Calculated properties

Within SCAN+rVV10, the (110) TiNbV surface (P4/nmm, tetragonal) (film thickness 4.5 Å) is found to have a work function Φ of 4.49 eV.

Within hybrid DFT (HSE06), the (110) Fe$_4$PtPd$_2$Ni$_3$ surface (P4mm, tetragonal) (film thickness 7.4 Å) (remark: doubtful) is found to have a work function Φ of 4.40 eV.